Simulation summary

compound; case; functional; remark; result
bare alpha-Al₂O₃ (0001); "Si atom (in C2H7Si; bonded to H and 2 C, and to O of the surface) of reacted SiHMe3 (split into C2H7Si (on Al and O) and CH3 (on Al)), coverage 0.73 per nm²"; HSE06 ΔSCF on r2SCAN+rVV10 geometries; "not checked against measurements; other products may be lower"; core-level Si 2p3/2 binding-energy shift (relative to Si bonded to H and 3 C in gaseous SiHMe3) 0.89 eV
α-cristobalite SiO2(101) with 4.9 single silanols per nm²; "Si atom (in C4H13N2Si; bonded to H and 2 N, and to O of the surface) of the adsorbed product of the step O-H* + SiH(NMe2)3 → O-SiH(NMe2)2* + HNMe2, coverage 0.61 per nm²"; HSE06 ΔSCF on r2SCAN+rVV10 geometries; "not checked against measurements; the product may have lower forms"; core-level Si 2p3/2 binding-energy shift (relative to Si bonded to H and 3 N in gaseous SiH(NMe2)3) 1.14 eV